Relaxed structures from a DFT study of an adlayer of atomic O on Al/Cu-terminated θ-CuAl2(101)

They can include metastable forms and reference structures, such as a clean host or a free molecule. Learned potentials proposed many of the starting structures, and made any amorphous part.

A slab (Al48Cu24O), relaxed in rev-vdW-DF2 with the first 30 atoms held:
73
Lattice="12.0884 0 0 -3.0221 11.6434 0 0 0 20" pbc="T T F"
Al 3.979 2.763 6
Al 10.023 2.763 6
Al 0.957 6.644 6
Al 7.001 6.644 6
Al -2.065 10.525 6
Al 3.979 10.525 6
Cu 0 1.254 6.348
Cu 6.044 1.254 6.348
Cu 3.022 5.135 6.348
Cu 9.066 5.135 6.348
Cu 0 9.016 6.348
Cu 6.044 9.016 6.348
Al 0.957 3.626 6.696
Al 7.001 3.626 6.696
Al 3.979 7.507 6.696
Al 10.023 7.507 6.696
Al 0.957 11.388 6.696
Al 7.001 11.388 6.696
Al 2.065 1.235 7.896
Al 8.11 1.235 7.896
Al -0.957 5.116 7.896
Al 5.088 5.116 7.896
Al 2.065 8.997 7.896
Al 8.11 8.997 7.896
Cu 3.022 3.607 8.244
Cu 9.066 3.607 8.244
Cu 0 7.488 8.244
Cu 6.044 7.488 8.244
Cu 3.022 11.369 8.244
Cu 9.066 11.369 8.244
Al 5.057 2.058 8.574
Al 11.116 2.084 8.582
Al 2.053 5.977 8.582
Al 8.072 5.96 8.603
Al -0.976 9.852 8.579
Al 5.069 9.865 8.571
Al 7.019 3.533 9.736
Al 3.977 7.513 9.722
Al 0.957 11.332 9.743
Al 0.959 3.565 9.766
Al 10.041 7.441 9.754
Al 7.014 11.326 9.75
Cu 9.05 2.025 10.134
Cu 0.001 5.906 10.135
Cu 3.005 9.829 10.146
Cu 9.057 9.801 10.141
Cu 2.994 2.032 10.162
Cu 5.975 5.91 10.183
Al 0.947 0.487 10.497
Al 7.028 0.479 10.485
Al 4.05 4.244 10.547
Al 10.011 4.362 10.5
Al 0.993 8.279 10.473
Al 7.001 8.268 10.485
Al 8.073 5.922 11.628
Al -0.989 9.752 11.63
Al 5.075 1.931 11.656
Al 11.047 1.948 11.651
Al 5.04 9.738 11.65
Al 1.749 6.029 11.933
Cu 3.024 0.422 12.038
Cu 9.088 0.381 12.022
Cu -0.06 4.273 12.041
Cu 6.219 4.268 12.003
O 3.267 5.054 11.984
Cu 3.019 8.23 12.043
Cu 9.103 8.194 12.021
Al 4.584 6.371 12.309
Al 1.677 10.324 12.342
Al 7.709 10.26 12.34
Al 7.734 2.429 12.371
Al 1.568 2.453 12.358
Al -1.374 6.385 12.357

A slab (Al48Cu24O), relaxed in rev-vdW-DF2 with the first 30 atoms held:
73
Lattice="12.0884 0 0 -3.0221 11.6434 0 0 0 20" pbc="T T F"
Al 3.979 2.763 6
Al 10.023 2.763 6
Al 0.957 6.644 6
Al 7.001 6.644 6
Al -2.065 10.525 6
Al 3.979 10.525 6
Cu 0 1.254 6.348
Cu 6.044 1.254 6.348
Cu 3.022 5.135 6.348
Cu 9.066 5.135 6.348
Cu 0 9.016 6.348
Cu 6.044 9.016 6.348
Al 0.957 3.626 6.696
Al 7.001 3.626 6.696
Al 3.979 7.507 6.696
Al 10.023 7.507 6.696
Al 0.957 11.388 6.696
Al 7.001 11.388 6.696
Al 2.065 1.235 7.896
Al 8.11 1.235 7.896
Al -0.957 5.116 7.896
Al 5.088 5.116 7.896
Al 2.065 8.997 7.896
Al 8.11 8.997 7.896
Cu 3.022 3.607 8.244
Cu 9.066 3.607 8.244
Cu 0 7.488 8.244
Cu 6.044 7.488 8.244
Cu 3.022 11.369 8.244
Cu 9.066 11.369 8.244
Al 5.052 2.061 8.593
Al 11.102 2.077 8.597
Al 2.061 5.979 8.575
Al 8.091 5.959 8.609
Al -0.988 9.842 8.591
Al 5.077 9.855 8.591
Al 6.972 3.55 9.724
Al 10.037 7.453 9.733
Al 0.953 11.324 9.745
Al 0.968 3.559 9.751
Al 4.001 7.45 9.754
Al 6.999 11.344 9.775
Cu 0.027 5.93 10.124
Cu 3.005 9.81 10.132
Cu 2.997 2.036 10.151
Cu 9.035 2.077 10.172
Cu 6.08 5.906 10.199
Cu 9.027 9.783 10.162
Al 0.95 0.471 10.511
Al 7.013 0.51 10.507
Al 3.951 4.382 10.515
Al 10.083 4.412 10.451
Al 0.947 8.286 10.497
Al 7.002 8.206 10.551
Al 5.035 9.774 11.647
Al 5.048 1.937 11.677
Al 11.087 1.996 11.651
Al 2.024 5.926 11.66
Al -1.02 9.736 11.672
Al 8.126 5.758 11.88
Cu 3.016 0.408 12.029
Cu 0.04 4.315 12.02
Cu 9.069 8.137 12.047
Cu 3.013 8.23 12.023
Cu 9.07 0.456 12.064
Cu 5.844 4.264 12.058
Al 1.651 2.497 12.345
Al -1.251 6.478 12.294
Al 4.676 6.491 12.32
Al 1.679 10.323 12.338
Al 7.69 10.273 12.341
Al 7.843 2.631 12.401
O 7.785 4.334 12.923

A slab (Al48Cu24O), relaxed in rev-vdW-DF2 with the first 30 atoms held:
73
Lattice="12.0884 0 0 -3.0221 11.6434 0 0 0 20" pbc="T T F"
Al 3.979 2.763 6
Al 10.023 2.763 6
Al 0.957 6.644 6
Al 7.001 6.644 6
Al -2.065 10.525 6
Al 3.979 10.525 6
Cu 0 1.254 6.348
Cu 6.044 1.254 6.348
Cu 3.022 5.135 6.348
Cu 9.066 5.135 6.348
Cu 0 9.016 6.348
Cu 6.044 9.016 6.348
Al 0.957 3.626 6.696
Al 7.001 3.626 6.696
Al 3.979 7.507 6.696
Al 10.023 7.507 6.696
Al 0.957 11.388 6.696
Al 7.001 11.388 6.696
Al 2.065 1.235 7.896
Al 8.11 1.235 7.896
Al -0.957 5.116 7.896
Al 5.088 5.116 7.896
Al 2.065 8.997 7.896
Al 8.11 8.997 7.896
Cu 3.022 3.607 8.244
Cu 9.066 3.607 8.244
Cu 0 7.488 8.244
Cu 6.044 7.488 8.244
Cu 3.022 11.369 8.244
Cu 9.066 11.369 8.244
Al 5.078 2.088 8.593
Al 11.111 2.088 8.591
Al 2.041 5.955 8.615
Al 8.098 5.962 8.601
Al -0.97 9.854 8.581
Al 5.076 9.85 8.591
Al 3.979 7.448 9.748
Al 10.029 7.463 9.749
Al 0.969 11.323 9.747
Al 7.016 11.334 9.745
Al 0.955 3.566 9.765
Al 7.011 3.573 9.784
Cu 3.01 2.051 10.14
Cu 6.034 5.914 10.12
Cu 9.067 9.819 10.138
Cu 9.053 2.048 10.15
Cu -0.053 5.924 10.168
Cu 3.024 9.796 10.153
Al 0.963 0.513 10.497
Al 7.03 0.478 10.485
Al 3.978 4.415 10.523
Al 1 8.247 10.518
Al 7.043 8.261 10.467
Al 9.844 4.435 10.619
Al 5.048 1.946 11.619
Al 11.083 2.009 11.639
Al -0.962 9.772 11.631
Al 2.056 5.901 11.71
Al 5.049 9.755 11.686
Cu 3.037 0.439 12.026
Cu 9.103 0.4 12.021
Cu -0.012 4.325 12.034
Al 7.885 6.063 12.045
Cu 9.128 8.251 12.03
Cu 6.006 4.191 12.052
Cu 3.061 8.192 12.068
Al 1.654 2.539 12.341
Al 5.081 6.889 12.343
Al 1.686 10.307 12.344
Al 7.753 10.31 12.341
Al 7.703 2.438 12.367
Al -1.394 6.426 12.365
O 6.413 5.998 13.112

A slab (Al48Cu24O3), relaxed in rev-vdW-DF2 with the first 30 atoms held:
75
Lattice="12.0884 0 0 -3.0221 11.6434 0 0 0 20" pbc="T T F"
Al 3.979 2.763 6
Al 10.023 2.763 6
Al 0.957 6.644 6
Al 7.001 6.644 6
Al -2.065 10.525 6
Al 3.979 10.525 6
Cu 0 1.254 6.348
Cu 6.044 1.254 6.348
Cu 3.022 5.135 6.348
Cu 9.066 5.135 6.348
Cu 0 9.016 6.348
Cu 6.044 9.016 6.348
Al 0.957 3.626 6.696
Al 7.001 3.626 6.696
Al 3.979 7.507 6.696
Al 10.023 7.507 6.696
Al 0.957 11.388 6.696
Al 7.001 11.388 6.696
Al 2.065 1.235 7.896
Al 8.11 1.235 7.896
Al -0.957 5.116 7.896
Al 5.088 5.116 7.896
Al 2.065 8.997 7.896
Al 8.11 8.997 7.896
Cu 3.022 3.607 8.244
Cu 9.066 3.607 8.244
Cu 0 7.488 8.244
Cu 6.044 7.488 8.244
Cu 3.022 11.369 8.244
Cu 9.066 11.369 8.244
Al 5.053 2.094 8.609
Al 11.112 2.079 8.607
Al 2.046 5.984 8.558
Al 8.092 5.977 8.569
Al -0.989 9.835 8.581
Al 5.064 9.82 8.563
Al 0.979 3.613 9.748
Al 3.973 7.442 9.724
Al 10.039 7.452 9.733
Al 7.039 3.59 9.753
Al 0.967 11.318 9.764
Al 6.993 11.285 9.76
Cu 9.057 1.982 10.124
Cu -0.008 5.946 10.133
Cu 6.028 5.912 10.127
Cu 2.936 2.003 10.203
Cu 3.006 9.812 10.156
Cu 9.029 9.789 10.156
Al 7.059 8.181 10.44
Al 7.075 0.405 10.536
Al 4.026 4.357 10.486
Al 10.078 4.357 10.452
Al 0.961 8.266 10.473
Al 0.828 0.418 10.657
Al 8.08 5.808 11.641
Al 2.054 5.878 11.597
Al 5.06 9.567 11.595
Al -1.02 9.714 11.63
Cu 3.053 0.394 12.027
Al 4.853 2.111 12
Cu 0.055 4.387 12.031
Cu 6.052 4.36 12.047
Cu 9.116 8.094 12.003
Cu 3.008 8.173 12.022
Cu 9.14 0.151 12.058
O 0.003 1.238 12.09
O 6.455 1.222 12.067
Al 10.669 2.361 12.165
Al -1.337 6.376 12.345
Al 4.703 6.444 12.319
Al 1.459 2.433 12.402
Al 7.696 2.6 12.355
Al 7.64 9.971 12.426
Al 1.597 10.203 12.375
O 9.195 1.993 13.117

A slab (Al48Cu24O3), relaxed in rev-vdW-DF2 with the first 30 atoms held:
75
Lattice="12.0884 0 0 -3.0221 11.6434 0 0 0 20" pbc="T T F"
Al 3.979 2.763 6
Al 10.023 2.763 6
Al 0.957 6.644 6
Al 7.001 6.644 6
Al -2.065 10.525 6
Al 3.979 10.525 6
Cu 0 1.254 6.348
Cu 6.044 1.254 6.348
Cu 3.022 5.135 6.348
Cu 9.066 5.135 6.348
Cu 0 9.016 6.348
Cu 6.044 9.016 6.348
Al 0.957 3.626 6.696
Al 7.001 3.626 6.696
Al 3.979 7.507 6.696
Al 10.023 7.507 6.696
Al 0.957 11.388 6.696
Al 7.001 11.388 6.696
Al 2.065 1.235 7.896
Al 8.11 1.235 7.896
Al -0.957 5.116 7.896
Al 5.088 5.116 7.896
Al 2.065 8.997 7.896
Al 8.11 8.997 7.896
Cu 3.022 3.607 8.244
Cu 9.066 3.607 8.244
Cu 0 7.488 8.244
Cu 6.044 7.488 8.244
Cu 3.022 11.369 8.244
Cu 9.066 11.369 8.244
Al 5.037 2.047 8.605
Al 11.117 2.083 8.583
Al 2.055 6 8.563
Al 8.076 5.976 8.586
Al -0.989 9.837 8.573
Al 5.078 9.863 8.565
Al 0.945 3.63 9.721
Al 7.033 3.55 9.718
Al 3.973 7.501 9.695
Al 10.037 7.453 9.739
Al 0.965 11.312 9.741
Al 6.998 11.312 9.78
Cu 9.085 2.009 10.133
Cu 0.006 5.943 10.123
Cu 3.014 9.823 10.129
Cu 2.898 2.015 10.205
Cu 5.985 5.9 10.173
Cu 9.04 9.797 10.16
Al 7.022 8.224 10.447
Al 0.996 8.296 10.446
Al 7.018 0.51 10.471
Al 4.059 4.226 10.545
Al 10.064 4.366 10.463
Al 0.883 0.408 10.626
Al 8.086 5.883 11.64
Al 5.025 9.627 11.608
Al -0.975 9.728 11.633
Al 5.122 1.972 11.721
Al 1.768 6.051 11.936
Cu 8.972 0.229 12.044
Cu 3.122 0.426 12.023
Cu 6.202 4.292 12.013
Cu -0.033 4.381 12.038
O 3.272 5.059 11.963
Cu 3.005 8.217 12.023
Cu 9.111 8.159 12.019
O 0.065 1.205 12.063
Al 10.726 2.3 12.144
Al 4.59 6.377 12.283
Al 1.466 2.464 12.369
Al 7.888 2.681 12.383
Al -1.343 6.422 12.364
Al 7.594 10.068 12.38
Al 1.694 10.286 12.357
O 9.317 2.005 13.197

A slab (Al48Cu24O6), relaxed in rev-vdW-DF2 with the first 30 atoms held:
78
Lattice="12.0884 0 0 -3.0221 11.6434 0 0 0 20" pbc="T T F"
Al 3.979 2.763 6
Al 10.023 2.763 6
Al 0.957 6.644 6
Al 7.001 6.644 6
Al -2.065 10.525 6
Al 3.979 10.525 6
Cu 0 1.254 6.348
Cu 6.044 1.254 6.348
Cu 3.022 5.135 6.348
Cu 9.066 5.135 6.348
Cu 0 9.016 6.348
Cu 6.044 9.016 6.348
Al 0.957 3.626 6.696
Al 7.001 3.626 6.696
Al 3.979 7.507 6.696
Al 10.023 7.507 6.696
Al 0.957 11.388 6.696
Al 7.001 11.388 6.696
Al 2.065 1.235 7.896
Al 8.11 1.235 7.896
Al -0.957 5.116 7.896
Al 5.088 5.116 7.896
Al 2.065 8.997 7.896
Al 8.11 8.997 7.896
Cu 3.022 3.607 8.244
Cu 9.066 3.607 8.244
Cu 0 7.488 8.244
Cu 6.044 7.488 8.244
Cu 3.022 11.369 8.244
Cu 9.066 11.369 8.244
Al 11.102 2.041 8.598
Al 5.04 2.063 8.575
Al 2.088 6.001 8.571
Al 8.077 5.982 8.64
Al -0.997 9.841 8.573
Al 5.072 9.825 8.565
Al 7.03 3.554 9.608
Al 7.014 11.276 9.735
Al 0.961 3.563 9.782
Al 10.093 7.413 9.764
Al 4.005 7.51 9.768
Al 0.928 11.353 9.751
Cu 0.077 5.901 10.139
Cu 9.015 9.746 10.139
Cu 2.909 2.018 10.163
Cu 9.031 2 10.152
Cu 5.991 5.891 10.176
Cu 2.984 9.88 10.157
Al 10.248 4.177 10.354
Al 7.012 8.145 10.444
Al 0.998 8.284 10.433
Al 7.114 0.435 10.587
Al 3.867 4.339 10.59
Al 0.693 0.481 10.663
Al 5.046 9.615 11.61
Al -1.032 9.707 11.554
Cu 5.913 4.053 11.724
Al 4.781 1.851 11.919
Cu 9.251 0.113 11.997
Cu 9.144 8.115 11.975
Cu 2.96 8.307 12.03
Cu 2.87 0.36 12.051
Al 10.867 2.12 12.109
Cu -0.004 4.314 12.082
O 3.301 5.201 12.12
Al 1.734 6.129 12.107
O 6.517 1.306 12.151
Al 1.508 2.418 12.424
Al 4.615 6.535 12.382
Al 7.665 9.946 12.404
Al 1.516 10.241 12.373
Al 7.965 2.441 12.459
Al -1.473 6.158 12.463
O 7.385 3.938 13.135
Al 7.374 5.686 13.114
O 8.966 6.388 13.098
O 9.448 1.821 13.184
O 5.873 6.379 13.569

A slab (Al48Cu24O6), relaxed in rev-vdW-DF2 with the first 30 atoms held:
78
Lattice="12.0884 0 0 -3.0221 11.6434 0 0 0 20" pbc="T T F"
Al 3.979 2.763 6
Al 10.023 2.763 6
Al 0.957 6.644 6
Al 7.001 6.644 6
Al -2.065 10.525 6
Al 3.979 10.525 6
Cu 0 1.254 6.348
Cu 6.044 1.254 6.348
Cu 3.022 5.135 6.348
Cu 9.066 5.135 6.348
Cu 0 9.016 6.348
Cu 6.044 9.016 6.348
Al 0.957 3.626 6.696
Al 7.001 3.626 6.696
Al 3.979 7.507 6.696
Al 10.023 7.507 6.696
Al 0.957 11.388 6.696
Al 7.001 11.388 6.696
Al 2.065 1.235 7.896
Al 8.11 1.235 7.896
Al -0.957 5.116 7.896
Al 5.088 5.116 7.896
Al 2.065 8.997 7.896
Al 8.11 8.997 7.896
Cu 3.022 3.607 8.244
Cu 9.066 3.607 8.244
Cu 0 7.488 8.244
Cu 6.044 7.488 8.244
Cu 3.022 11.369 8.244
Cu 9.066 11.369 8.244
Al 5.077 9.832 8.545
Al 5.051 2.087 8.591
Al 11.104 2.054 8.562
Al 2.047 5.981 8.574
Al 8.08 5.983 8.593
Al -0.981 9.843 8.558
Al 0.949 3.556 9.704
Al 7.025 3.579 9.746
Al 3.976 7.479 9.707
Al 10.075 7.464 9.732
Al 0.962 11.326 9.747
Al 6.994 11.285 9.742
Cu 9.06 1.981 10.115
Cu 0.013 5.884 10.111
Cu 3.011 9.827 10.135
Cu 9.033 9.767 10.13
Cu 2.925 1.997 10.198
Cu 5.953 5.875 10.171
Al 7.097 8.152 10.426
Al 1.003 8.251 10.43
Al 7.058 0.421 10.501
Al 10.136 4.271 10.484
Al 0.885 0.365 10.577
Al 3.881 4.288 10.651
Al 5.09 9.544 11.547
Al -0.995 9.689 11.605
Cu 9.07 0.105 12.043
Cu 3.064 0.354 12.013
O -0.035 1.013 12.043
Al 4.848 2.06 12.044
Cu 0.123 4.115 11.996
Cu 6.054 4.332 12.047
O 9.486 5.089 12.015
Al 7.875 5.954 12.041
Cu 9.125 8.165 12.012
Cu 3.037 8.264 12.024
O 6.47 1.206 12.059
Al 10.671 2.17 12.094
O 3.03 5.128 12.056
Al 1.614 6.257 12.159
Al -1.35 6.447 12.34
Al 7.691 2.589 12.387
Al 4.477 6.334 12.363
Al 7.661 10.007 12.41
Al 1.612 10.209 12.361
Al 1.412 2.147 12.546
O 9.198 1.934 13.095
O 0.152 5.923 13.136

A slab (Al48Cu24O6), relaxed in rev-vdW-DF2 with the first 30 atoms held:
78
Lattice="12.0884 0 0 -3.0221 11.6434 0 0 0 20" pbc="T T F"
Al 3.979 2.763 6
Al 10.023 2.763 6
Al 0.957 6.644 6
Al 7.001 6.644 6
Al -2.065 10.525 6
Al 3.979 10.525 6
Cu 0 1.254 6.348
Cu 6.044 1.254 6.348
Cu 3.022 5.135 6.348
Cu 9.066 5.135 6.348
Cu 0 9.016 6.348
Cu 6.044 9.016 6.348
Al 0.957 3.626 6.696
Al 7.001 3.626 6.696
Al 3.979 7.507 6.696
Al 10.023 7.507 6.696
Al 0.957 11.388 6.696
Al 7.001 11.388 6.696
Al 2.065 1.235 7.896
Al 8.11 1.235 7.896
Al -0.957 5.116 7.896
Al 5.088 5.116 7.896
Al 2.065 8.997 7.896
Al 8.11 8.997 7.896
Cu 3.022 3.607 8.244
Cu 9.066 3.607 8.244
Cu 0 7.488 8.244
Cu 6.044 7.488 8.244
Cu 3.022 11.369 8.244
Cu 9.066 11.369 8.244
Al 5.07 9.855 8.541
Al 5.02 2.058 8.592
Al 11.089 2.07 8.601
Al 8.077 5.946 8.622
Al 2.049 5.994 8.562
Al -0.996 9.825 8.58
Al 7.009 3.543 9.663
Al 0.926 3.602 9.721
Al 10.056 7.432 9.697
Al 3.957 7.535 9.672
Al 0.951 11.327 9.747
Al 6.998 11.263 9.763
Cu 9.048 1.991 10.136
Cu 0.032 5.927 10.134
Cu 2.861 1.98 10.187
Cu 5.954 5.879 10.169
Cu 9.012 9.703 10.158
Cu 3.004 9.89 10.159
Al 10.087 4.355 10.442
Al 0.977 8.284 10.435
Al 7.065 8.083 10.475
Al 0.883 0.304 10.585
Al 7.073 0.485 10.581
Al 3.804 4.271 10.633
Al 5.093 9.562 11.537
Al -1.061 9.631 11.669
Al 8.118 5.661 11.896
Cu 3.031 0.335 12.017
O 0.008 1.069 12.002
Al 4.807 2.001 11.982
Cu -0.052 4.231 12.034
Cu 5.828 4.305 11.953
O 3.041 5.161 12.046
Cu 9.069 7.988 12.035
Cu 3.016 8.32 12.008
Cu 9.143 0.056 12.082
Al 10.711 2.203 12.082
O 6.528 1.391 12.157
Al 1.657 6.292 12.184
Al 4.461 6.434 12.239
Al -1.127 6.649 12.335
Al 1.408 2.279 12.411
Al 7.946 2.555 12.408
Al 7.658 9.89 12.449
Al 1.565 10.206 12.39
O 7.623 4.222 12.886
O 9.357 1.806 13.174
O 0.256 6.003 13.238

A slab (Al48Cu24O6), relaxed in rev-vdW-DF2 with the first 30 atoms held:
78
Lattice="12.0884 0 0 -3.0221 11.6434 0 0 0 20" pbc="T T F"
Al 3.979 2.763 6
Al 10.023 2.763 6
Al 0.957 6.644 6
Al 7.001 6.644 6
Al -2.065 10.525 6
Al 3.979 10.525 6
Cu 0 1.254 6.348
Cu 6.044 1.254 6.348
Cu 3.022 5.135 6.348
Cu 9.066 5.135 6.348
Cu 0 9.016 6.348
Cu 6.044 9.016 6.348
Al 0.957 3.626 6.696
Al 7.001 3.626 6.696
Al 3.979 7.507 6.696
Al 10.023 7.507 6.696
Al 0.957 11.388 6.696
Al 7.001 11.388 6.696
Al 2.065 1.235 7.896
Al 8.11 1.235 7.896
Al -0.957 5.116 7.896
Al 5.088 5.116 7.896
Al 2.065 8.997 7.896
Al 8.11 8.997 7.896
Cu 3.022 3.607 8.244
Cu 9.066 3.607 8.244
Cu 0 7.488 8.244
Cu 6.044 7.488 8.244
Cu 3.022 11.369 8.244
Cu 9.066 11.369 8.244
Al 5.052 2.078 8.583
Al 11.102 2.08 8.588
Al 2.026 5.97 8.555
Al 8.067 5.957 8.608
Al 5.083 9.84 8.554
Al -0.983 9.854 8.564
Al 3.945 7.487 9.621
Al 0.941 3.6 9.745
Al 7.04 3.553 9.734
Al 10.047 7.449 9.712
Al 7.005 11.281 9.748
Al 0.975 11.334 9.754
Cu 9.041 1.943 10.106
Cu -0.012 5.914 10.129
Cu 9.044 9.764 10.136
Cu 2.931 2.046 10.206
Cu 5.927 5.902 10.163
Cu 3.063 9.798 10.159
Al 7.085 8.169 10.416
Al 7.099 0.333 10.519
Al 10.024 4.349 10.47
Al 0.943 8.278 10.458
Al 0.843 0.404 10.582
Al 3.896 4.367 10.636
Al -1.04 9.726 11.648
Al 8.097 5.823 11.721
Al 5.102 9.316 11.851
Cu 2.999 0.428 12.005
O -0.073 1.104 12.025
O 6.456 1.139 12.045
Al 4.875 2.067 11.958
Cu -0.099 4.214 12.01
Cu 6.157 4.286 11.985
Cu 9.12 8.091 12.007
Al 10.588 2.209 12.099
O 3.209 5.327 12.132
Al 1.602 6.155 12.118
Cu 2.77 8.318 12.054
Cu 6.044 11.635 12.082
Al 7.689 2.505 12.365
Al 4.788 6.268 12.384
Al -1.16 6.648 12.36
Al 7.732 9.999 12.393
Al 1.568 10.349 12.363
Al 1.347 2.284 12.476
O 4.583 7.923 12.928
O 9.165 1.867 13.125
O 0.23 5.995 13.243

A slab (Al48Cu24O9), relaxed in rev-vdW-DF2 with the first 30 atoms held:
81
Lattice="12.0884 0 0 -3.0221 11.6434 0 0 0 20" pbc="T T F"
Al 3.979 2.763 6
Al 10.023 2.763 6
Al 0.957 6.644 6
Al 7.001 6.644 6
Al -2.065 10.525 6
Al 3.979 10.525 6
Cu 0 1.254 6.348
Cu 6.044 1.254 6.348
Cu 3.022 5.135 6.348
Cu 9.066 5.135 6.348
Cu 0 9.016 6.348
Cu 6.044 9.016 6.348
Al 0.957 3.626 6.696
Al 7.001 3.626 6.696
Al 3.979 7.507 6.696
Al 10.023 7.507 6.696
Al 0.957 11.388 6.696
Al 7.001 11.388 6.696
Al 2.065 1.235 7.896
Al 8.11 1.235 7.896
Al -0.957 5.116 7.896
Al 5.088 5.116 7.896
Al 2.065 8.997 7.896
Al 8.11 8.997 7.896
Cu 3.022 3.607 8.244
Cu 9.066 3.607 8.244
Cu 0 7.488 8.244
Cu 6.044 7.488 8.244
Cu 3.022 11.369 8.244
Cu 9.066 11.369 8.244
Al 5.069 9.842 8.521
Al 11.118 2.022 8.555
Al 5.022 2.055 8.558
Al 1.993 5.955 8.582
Al -0.931 9.862 8.57
Al 7.986 5.88 8.769
Al 6.968 3.507 9.608
Al 0.976 3.554 9.701
Al 3.907 7.518 9.656
Al 7.002 11.261 9.7
Al 1.022 11.36 9.778
Al 10.138 7.507 9.949
Cu 2.97 2.031 10.143
Cu 9.069 1.957 10.098
Cu 5.734 5.911 10.075
Cu -0.047 5.903 10.17
Cu 9.125 9.779 10.156
Cu 3.09 9.881 10.188
Al 10.395 4.004 10.372
Al 7.247 8.14 10.399
Al 1.19 8.143 10.484
Al 0.953 0.541 10.639
Al 7.078 0.537 10.563
O 8.543 6.573 10.567
Al 3.898 4.377 10.672
Al 5.284 9.692 11.431
Al -0.766 9.856 11.447
Cu 5.989 4.331 11.846
Cu 9.124 0.175 12.042
Al 4.956 2.077 12.024
Cu 3.143 0.493 12.068
O -0.183 0.719 12.106
Cu 0.033 4.244 12.067
Cu 3.243 8.307 12.063
O 6.668 1.469 12.175
O 2.854 4.645 12.183
Al 5.325 7.095 12.247
Al 8.142 2.621 12.311
Al 2.072 2.917 12.405
Al -0.752 6.733 12.412
Cu 9.448 8.665 12.441
Al 1.756 10.292 12.4
Al 8.159 10.65 12.393
Al 11.023 2.232 12.47
Al 8.253 6.026 12.461
Al 2.133 6.262 12.502
O 7.876 4.315 12.649
O 6.876 6.928 13
O 9.725 6.75 13.102
O 9.461 1.859 13.223
O 0.578 6.013 13.297

A slab (Al48Cu24O9), relaxed in rev-vdW-DF2 with the first 30 atoms held:
81
Lattice="12.0884 0 0 -3.0221 11.6434 0 0 0 20" pbc="T T F"
Al 3.979 2.763 6
Al 10.023 2.763 6
Al 0.957 6.644 6
Al 7.001 6.644 6
Al -2.065 10.525 6
Al 3.979 10.525 6
Cu 0 1.254 6.348
Cu 6.044 1.254 6.348
Cu 3.022 5.135 6.348
Cu 9.066 5.135 6.348
Cu 0 9.016 6.348
Cu 6.044 9.016 6.348
Al 0.957 3.626 6.696
Al 7.001 3.626 6.696
Al 3.979 7.507 6.696
Al 10.023 7.507 6.696
Al 0.957 11.388 6.696
Al 7.001 11.388 6.696
Al 2.065 1.235 7.896
Al 8.11 1.235 7.896
Al -0.957 5.116 7.896
Al 5.088 5.116 7.896
Al 2.065 8.997 7.896
Al 8.11 8.997 7.896
Cu 3.022 3.607 8.244
Cu 9.066 3.607 8.244
Cu 0 7.488 8.244
Cu 6.044 7.488 8.244
Cu 3.022 11.369 8.244
Cu 9.066 11.369 8.244
Al 5.083 9.841 8.547
Al 5.033 2.079 8.581
Al 11.102 2.058 8.573
Al 8.065 5.921 8.609
Al 2.07 6.004 8.559
Al -0.996 9.821 8.553
Al 7.026 3.542 9.64
Al 0.967 3.581 9.729
Al 0.973 11.337 9.732
Al 6.991 11.324 9.697
Al 10.088 7.393 9.765
Al 3.99 7.481 9.763
Cu 5.905 5.842 10.138
Cu 9.009 9.727 10.14
Cu 3.047 9.839 10.131
Cu 2.892 2.013 10.174
Cu 9.048 1.998 10.17
Cu 0.057 5.892 10.16
Al 10.255 4.168 10.383
Al 7.215 7.953 10.359
Al 1.043 8.229 10.432
Al 0.887 0.375 10.539
Al 7.1 0.453 10.537
Al 3.725 4.381 10.728
Al -0.925 9.758 11.498
Cu 5.862 4.121 11.771
O 6.413 8.604 11.84
Al 4.91 9.627 11.846
Al 4.8 1.919 11.893
Cu 9.137 0.081 12.004
Cu 3.029 0.34 11.998
O 0.015 1.022 12.01
Cu 0.021 4.133 12.026
Cu 9.357 8.214 12.023
Cu 2.948 8.303 12.043
O 6.504 1.3 12.124
Al 10.725 2.157 12.167
O 3.125 5.247 12.257
Al 1.612 6.276 12.316
Al 7.643 9.949 12.324
Al -1.417 6.171 12.407
Al 1.614 10.248 12.409
Al 1.427 2.202 12.501
Al 7.932 2.424 12.453
Al 4.543 6.512 12.457
O 7.421 3.944 13.119
O 9.033 6.416 13.101
O 9.366 1.757 13.239
Al 7.45 5.679 13.174
O 0.128 5.97 13.247
O 5.889 6.285 13.544
